Na2SrVCl6 (sodium strontium vanadium chloride) [No. 146]; r²SCAN+U+rVV10; volume per atom: 25.0 Å^3/atom
Ba2Sr3CaS6 [C2/m]; r²SCAN+rVV10; pressure coefficient of the band gap dE_g/dP: -37.3 meV/GPa; calculated hydrostatic deformation potential of the gap (dE_g/dlnV): 1.94 eV; calculated dE_g^dir/d ln V: 2.10 eV; bulk modulus under hydrostatic loading: 52.0 GPa
Pt3AgP (platinum silver phosphide) [No. 12]; r²SCAN; EFG tensor eigenvalue Vzz for Ag: 5.15 ×10²¹ V/m²; Ag quadrupolar asymmetry parameter ηQ: 0.96; EFG tensor eigenvalue Vzz for P: -2.58 ×10²¹ V/m²; P quadrupolar asymmetry parameter ηQ: 0.27
Pb2Mn3O8 [C2/m]; r²SCAN+U+rVV10 shifted to the HSE06 gap; calculated excess of the optical onset over the energy gap: 0.24 eV; lowest photon energy with direct absorption coefficient α_dir ≥ 10 μm⁻¹: 2.76 eV; coefficient of direct absorption for 589 nm light: 0.00 per μm; photovoltaic efficiency limit of a 0.5 μm film from direct optical transitions: 13.8 %
SrCoPuO5 (strontium cobalt plutonium oxide) [No. 15]; r²SCAN+U; energy above the ground-state hull: 111 meV per atom; ρ: 6.43 g cm⁻³; DFT+SOC formation energy: -2.646 eV atom⁻¹
CaAu4InGa2 intermetallic [No. 166]; r²SCAN; single-crystal elastic constant C11: 130 GPa; single-crystal elastic constant C12: 80.0 GPa; single-crystal elastic constant C13: 67.9 GPa; single-crystal elastic constant C33: 62.7 GPa; single-crystal elastic constant C44: 21.3 GPa; single-crystal elastic constant C14: -6.9 GPa
BaSrMgCl6 [P-31c]; r²SCAN + SOC; valence-band spin splitting: 0.00 meV; valence-band spin-splitting coefficient α: 0.00 eV Å; CB spin splitting: 0.00 meV; conduction band spin splitting parameter αc: 0.00 eV Å
Ti4CoGa3 [P4/mmm]; r²SCAN; Ti 3d PDOS at EF (states/eV/Ti atom): 0.99; Co 3d PDOS at EF (states/eV/Co atom): 0.35; Ga 4s PDOS at EF (states/eV/Ga atom): 0.009; Ga 4p PDOS at EF (states/eV/Ga atom): 0.13
As2 Ca1 Hf1 O8 [No. 119]; r²SCAN shifted to the HSE06 gap; ordinary refractive index at 589 nm: 1.82; refractive index n in the crystallographic c direction at λ = 589 nm: 1.94
Ca4AuIn intermetallic [No. 11]; r²SCAN; width of the photon-energy range with hyperbolic dispersion: 0.00 eV; interband ε2 averaged over 800–2500 nm: 35
ScMnNiGe2 [I-4m2]; r²SCAN; EFG tensor eigenvalue Vzz for Sc: -0.20 ×10²¹ V/m²; Sc quadrupolar asymmetry parameter ηQ: 0.87; absolute value of eQV_zz/h at the scandium nucleus: 1.06 MHz; frequency of the uppermost Sc NQR line: 0.209 MHz; EFG tensor eigenvalue Vzz for Mn: -0.50 ×10²¹ V/m²; Mn quadrupolar asymmetry parameter ηQ: 0.72
Br1 S1 Sr1 Tl1 [No. 160]; r²SCAN+rVV10; formation energy per atom: -1.68 eV atom⁻¹
Cs2 O1 Se2 Si1 [No. 12]; r²SCAN+rVV10; electron m* at 3° relative to [10−1]: 0.28 mₑ; electron m* at 23° relative to [101]: 0.36 mₑ; me*[010]: 0.56 mₑ
C16H38N4O4 [No. 2]; r²SCAN+rVV10; per-atom electron population of the occupied C(2p) states: 2.9; mean energy of the filled carbon 2p states measured from the valence band edge: -3.81 eV; per-atom electron population of the occupied H(1s) states: 0.7; mean energy of the filled hydrogen 1s states measured from the valence band edge: -4.52 eV; per-atom electron population of the occupied O(2p) states: 4.8; mean energy of the filled oxygen 2p states measured from the valence band edge: -2.82 eV
YAuGa intermetallic [No. 44]; r²SCAN; single-crystal elastic constant C11: 197 GPa; single-crystal elastic constant C12: 49.0 GPa; single-crystal elastic constant C13: 85.3 GPa; single-crystal elastic constant C22: 152 GPa; single-crystal elastic constant C23: 55.3 GPa; single-crystal elastic constant C33: 184 GPa
La2Rh12Si7 (lanthanum rhodium silicide) [No. 174]; r²SCAN; width of the photon-energy range with hyperbolic dispersion: 0.00 eV; interband ε2 averaged over 800–2500 nm: 41
La2 N1 P1 [No. 13]; r²SCAN; shear modulus G: 36.0 GPa; modulus of elasticity in tension: 88.7 GPa; transverse contraction ratio: 0.23; ρ: 5.45 g cm⁻³; bulk modulus under hydrostatic loading: 54.0 GPa; Ranganathan–Ostoja-Starzewski anisotropy index: 0.74
FeCoPt2 intermetallic [No. 139]; r²SCAN; mean Fe Bader volume: 9.7 Å3; mean Co Bader volume: 10.3 Å3; mean Pt Bader volume: 17.3 Å3
ZrAu3Zn intermetallic [No. 12]; r²SCAN; per-atom electron population of the occupied Zr(4d) states: 3.3; centre of gravity of the occupied Zr 4d states with respect to the Fermi energy: -3.01 eV; per-atom electron population of the occupied Au(5d) states: 9.6; centre of gravity of the occupied Au 5d states with respect to the Fermi energy: -5.23 eV; per-atom electron population of the occupied Zn(3d) states: 10; centre of gravity of the occupied Zn 3d states with respect to the Fermi energy: -7.73 eV
AgPdF4 (silver palladium fluoride) [No. 14]; r²SCAN; Néel point: 61 K; TMF: 101 K; asymptotic Curie temperature: -88 K; total magnon bandwidth W_mag: 58 meV; maximum spin-wave velocity: 23 km s⁻¹; slowest magnon speed: 6.9 km s⁻¹
Sc4ZrIn3 intermetallic [No. 139]; r²SCAN; volume per atom: 22.5 Å^3/atom
Cu1 O24 P6 Ti3 V2 [No. 1]; r²SCAN+U; pressure coefficient of the band gap dE_g/dP: 1.7 meV/GPa; calculated hydrostatic deformation potential of the gap (dE_g/dlnV): -0.23 eV; calculated dE_g^dir/d ln V: -0.26 eV; normalized volume derivative of the magnetic moment, (V/M)(dM/dV): 0.08; bulk modulus under hydrostatic loading: 133 GPa
RbInS2 [I4/mcm]; r²SCAN+rVV10; electron mass m* in the basal (ab) plane: 0.40 mₑ; electron effective mass along the c axis: 0.23 mₑ
YSc3Se6 (yttrium scandium selenide) [No. 11]; HSE; calculated smallest direct band-gap energy Eg,dir: 1.17 eV; calculated energy gap including spin-orbit interaction: 1.11 eV
Fe5Sn [P-3m1]; r²SCAN + SOC; MCA constant: 1.21 MJ/m³; magneto-crystalline anisotropy energy E_MCA: 0.12 meV per magnetic atom; anisotropy field: 1.6 T; κ (magnetic hardness): 0.64; theoretical limit of the magnetic energy product (BH)_max: 749 kJ/m³; spin contribution to the magnetization: 1.94 T
LaSc5Ru6 [Immm]; r²SCAN; 400–700 nm absorption cross section per volume of a sphere in water in the small-particle limit: 15 μm²/μm³; 700–1350 nm absorption cross section per volume of a sphere in water in the small-particle limit: 6.2 μm²/μm³
Ba2Pd6AuSi (barium palladium gold silicide) [No. 12]; r²SCAN; per-atom electron population of the occupied Si(3p) states: 2.7; centre of gravity of the occupied Si 3p states with respect to the Fermi energy: -3.68 eV
Sr2ScPt4Al3 intermetallic [No. 115]; r²SCAN (remark: metallic, and in good metals electrons carry most of the heat); K/μ: 3.67; longitudinal wave velocity: 3.89 km s⁻¹; transverse wave speed cT: 1.74 km s⁻¹; mean acoustic wave velocity: 1.96 km s⁻¹; Debye temperature TD: 213 K; minimum lattice thermal conductivity κ_min: 0.55 W/m-K
Y4NiAg intermetallic [No. 216]; r²SCAN; volume per atom: 25.0 Å^3/atom
NaCrNpO6 [C2/c]; r²SCAN; μ_0M_s: 0.20 T
Bi2 Ca1 O9 P2 [No. 62]; HSE; calculated smallest direct band-gap energy Eg,dir: 3.91 eV; calculated energy gap including spin-orbit interaction: 3.36 eV; calculated SOC-corrected minimum direct gap: 3.39 eV
C6HF3N4 [No. 19]; r²SCAN+rVV10; electron DOS effective mass: 9.4 mₑ; Nc at room temperature: 7.3e+20 cm^-3; energy separation between the two lowest conduction bands: 0.00 eV; mh: 4.0 mₑ; effective hole mass for density of states calculations: 5.6 mₑ; valence-band effective DOS at room temperature: 3.3e+20 cm^-3